Calculated properties

r²SCAN gives Cr5Ga (Cmmm) an electron effective mass along the b axis of 0.47 m_e, an electron m* (∥ c) of 1.9 m_e and a m$_e$*[100] of 2.2 m_e.